Calculated properties

Crystal, System, Method, Remark, Harmonic ν_max of H [cm-1], Bader net charge on hydrogen [e]
H_O in a-InGaZnO₄ (cooling rate 270 K/ps), "charge state +1, H bonded to Ga (1.66 Å) and In (2.31 Å), closest O 2.62 Å away from H", r2SCAN, a learned potential made the glass; this method's wavenumbers just missed their lab check, 1477, -0.47